PBEsol run on Cr3Ge (Fm-3m) (remark: doubtful) finished: elastic Debye temperature θD = 425.1 K
PBEsol run on rhombohedral FrCrSe2 (R-3m, #166) finished: elastic Debye temperature θD = 227.5 K
PBEsol run on monoclinic ordered LaAl0.75Ga0.25 (C2/m, #12) finished: elastic Debye temperature θD = 274.8 K
r2SCAN run on tetragonal Mg2TiPb (P4/mmm, #123), cell parameters taken from Mg2TiHg finished: elastic Debye temperature θD = 359.0 K